{"formula": "clean RuAl(110)", "case": "surface Ru atom (bonded to H, 6 Al and 4 Ru; level with the adsorbate-free surface's top heavy atom; one of 3 alike) beside reacted SiH3(NEt2) (split into C4H11NSi (on Al and Ru) and 2 × H (on Ru)), coverage 1.00 per nm²", "xc": "PBEsol ΔSCF on r²SCAN+rVV10 geometries", "remark": "its lab check passed, but had no case like this; other products may be lower", "Ru 3d5/2 BE shift from the substrate signal [eV]": -0.03}